Simulation summary

| Compound | Symmetry | Theory | R(450 nm) [%] | R(550 nm) [%] | R(633 nm) [%] | R(650 nm) [%] |
|---|---|---|---|---|---|---|
| L12 LaPb3 | Pm-3m | DFT (r2SCAN) | 66 | 71 | 72 | 72 |
| LaZnAl | Pnma | DFT (r2SCAN) | 62 | 58 | 57 | 57 |